quartz (silica) [No. 154], Zr–Zr defect pair (Zr_Si–Zr_Si), lowest formation energy configuration for each q / DFT-r2SCAN (remark: depends on the cell's size; not checked against measurements) / relaxation volume (charge +1, Fermi level at the valence band top): 19.2 Å³ / relaxation volume (charge +1, Fermi level at the conduction band bottom): 34.1 Å³
monoclinic gallium oxide, Fe–C defect pair (Fe_Ga–C_O), charge +3, spin 2, on the Ga site with 6 O at a mean 2.00 Å and the O site with 3 Ga at a mean 1.87 Å, about Cs symmetry, nucleus: O with 1 C at 1.29 Å and 1 Ga at 1.96 Å, 2.71 Å from the atom with the most spin, mean of 2 alike / DD-PBE0 on HSE06 geometries / isotropic ¹⁷O hyperfine coupling a: -2.78 MHz / axial ¹⁷O hyperfine coupling b (A∥ = a + 2b): -1.28 MHz / net spin on the atom (in its Voronoi cell): 0.022 electrons
interfacial Ni at coincident Cu(111)/3C-SiC(1̄1̄1̄) (C-terminated), Γ = 1/0.72 atoms/nm², 13:9 interface supercell, twisted by 13.9°, SiC lattice strained -1.4% and -1.4% / DFT-r2SCAN (remark: not checked against measurements; an idealized interface, with no sites tried inside the SiC; includes a transfer of charge that parted faces wouldn't have) / free-surface segregation energy from a substitutional site in bulk Cu (negative if bound) (solute on the SiC fracture surface): 0.05 eV
4H-silicon carbide [No. 186], vacancy–As defect pair (Vac_Si–As_Si), hk configuration on the Si sublattice, M = 3 μB (q = 0) and 2 μB (q = -1), metastable geometry in the -1 charge state / HISS (remark: the same atoms are lower as another defect; the spin is unsure; such values missed their lab check) / vertical emission energy if radiative (electron capture at charge 0): 1.04 eV / vertical photoionization energy (electron release from charge -1): 1.82 eV / vertical emission energy if radiative (hole capture at charge -1): 1.86 eV / vertical photoionization energy (hole release from charge 0): 2.64 eV